DFT results

Compound, Case, Functional, Remark, Result
wurtzite-structure GaN containing 16.7 at.% magnesium and 16.7 at.% germanium relative to total cations, "stress-free, one quasi-random Ga32Mg8Ge8N48 cell, lowest unconstrained path found for polarization reversal in 48 formula units", LDA, not checked against measurements, polarization reversal barrier 104.8 meV per formula unit
"polar orthorhombic (Pca21) ZrO2 with Sc on 6.25% of the cation sites, compensating vacancies on 1.56% of the O sites and uncompensated vacancies on 3.12% of the O sites", "stress-free, one quasi-random Zr30Sc2O61 cell, lowest unconstrained path found for polarization reversal in 32 formula units", HSE06 on r2SCAN+rVV10 geometries, not checked against measurements; may be too high; the saddle is unconfirmed; its saddle is one of uniform reversal; a path that begins at a vacancy wasn't tried, polarization reversal barrier 29.1 meV per formula unit
polar o-HfO2 with 6.25% of the cations replaced by Sr and 3.12% of the O sites left vacant as compensation, "(001) film at -2% biaxial strain, one quasi-random Hf30Sr2O62 cell, lowest unconstrained path found for polarization reversal in 32 formula units", r2SCAN, not checked against measurements; the path passes a structure below both polar states, polarization reversal barrier 14.1 meV per formula unit
polar orthorhombic (Pca21) Hf0.5Zr0.5O2, "(101) film at +3% biaxial strain, one quasi-random Hf16Zr16O64 cell, lowest unconstrained path found for polarization reversal in 32 formula units", r2SCAN+rVV10, not checked against measurements; the path passes a structure below both polar states; its saddle is one of uniform reversal, polarization reversal barrier 9.1 meV per formula unit
polar o-Hf0.5Zr0.5O2 co-doped with cation-site Y (12.5%) and anion-site F (6.25%), "stress-free, one quasi-random Hf14Zr14Y4O60F4 cell, uniform polarization reversal with the polar and spacer layers swapping roles", HSE06 on r2SCAN+rVV10 geometries, not checked against measurements, polarization reversal barrier 71.8 meV per formula unit
polar Pca2₁ HfO2 with cation-site fractions of 6.25% Mg and 6.25% W, "stress-free, one quasi-random Hf28Mg2W2O64 cell, uniform polarization reversal with the polar and spacer layers swapping roles", HSE06 on r2SCAN+rVV10 geometries, "not checked against measurements; may be too low, as this method's own top may lie elsewhere", polarization reversal barrier 27.5 meV per formula unit
"Al0.75Sc0.25N (wurtzite), O content 6.25% of anion sites, compensating cation vacancies 2.08% of cation sites", "(0001) film at 0% biaxial strain, one quasi-random Al35Sc12N45O3 cell, lowest unconstrained path found for polarization reversal in 48 formula units", HSE06 on r2SCAN+rVV10 geometries, not checked against measurements, polarization reversal barrier 69.9 meV per formula unit
polar Pca2₁ ZrO2 with cation-site fractions of 6.25% Sc and 3.12% W, "stress-free, one quasi-random Zr29Sc2WO64 cell, lowest unconstrained path found for polarization reversal in 32 formula units", LDA, not checked against measurements, polarization reversal barrier 31.3 meV per formula unit
polar Pca2₁ ZrO2 with cation-site fractions of 3.12% Ga and 3.12% V, "stress-free, one quasi-random Zr30GaVO64 cell, uniform polarization reversal with oxygen crossing the cation planes, through Pbcm", HSE06 on r2SCAN+rVV10 geometries, not checked against measurements, polarization reversal barrier 163.1 meV per formula unit
polar o-Hf0.5Zr0.5O2 with 12.5% of the cations replaced by Ga and 3.12% of the O sites left vacant as compensation, "(111) film at +2% biaxial strain, one quasi-random Hf14Zr14Ga4O62 cell, lowest unconstrained path found for polarization reversal in 32 formula units", LDA, not checked against measurements; the polar phase is strongly distorted, polarization reversal barrier 50.7 meV per formula unit
wurtzite-structure GaN containing 12.5 at.% strontium and 12.5 at.% hafnium relative to total cations, "stress-free, one quasi-random Ga36Sr6Hf6N48 cell, lowest unconstrained path found for polarization reversal in 48 formula units", r2SCAN+rVV10, not checked against measurements, polarization reversal barrier 65.9 meV per formula unit
"orthorhombic (oIII, Pca2_1) Hf0.5Zr0.5O2 with 1.56% of its oxygen sites left vacant without charge compensation", "(001) film at +2% biaxial strain, one quasi-random Hf16Zr16O63 cell, uniform polarization reversal with the polar and spacer layers swapping roles", PBEsol, not checked against measurements, polarization reversal barrier 25.6 meV per formula unit; E_reversed − E_initial (dopants fixed in place) 9.4 meV per formula unit; half the switched polarization along c 47.6 μC cm⁻²
"ZrO2, polar orthorhombic phase (Pca21)", "(101) film at 0% biaxial strain, uniform polarization reversal with oxygen crossing the cation planes, through Pbcm", r2SCAN, not checked against measurements, polarization reversal barrier 148.4 meV per formula unit; half the switched polarization along c 67.8 μC cm⁻²
wurtzite GaN with Gd on 33.3% of the cation sites, "(0001) film at -3% biaxial strain, one quasi-random Ga32Gd16N48 cell, lowest unconstrained path found for polarization reversal in 48 formula units", PBEsol, not checked against measurements, polarization reversal barrier 45.6 meV per formula unit
wurtzite-structure AlN containing 16.7 at.% zinc and 16.7 at.% titanium relative to total cations, "(0001) film at +2% biaxial strain, one quasi-random Al32Zn8Ti8N48 cell, uniform polarization reversal through the layered hexagonal structure", r2SCAN, not checked against measurements, polarization reversal barrier 208.4 meV per formula unit; E_reversed − E_initial (dopants fixed in place) -2.3 meV per formula unit; half the switched polarization along c 118.8 μC cm⁻²
"polar orthorhombic Hf0.5Zr0.5O2 (Pca2₁) with N on 3.12% of anion sites, charge-compensated by vacancies on 1.56% of O sites", "(001) film at -2% biaxial strain, one quasi-random Hf16Zr16O61N2 cell, uniform polarization reversal through the tetragonal structure", r2SCAN, not checked against measurements, polarization reversal barrier 50.4 meV per formula unit; E_reversed − E_initial (dopants fixed in place) 13.0 meV per formula unit; half the switched polarization along c 54.1 μC cm⁻²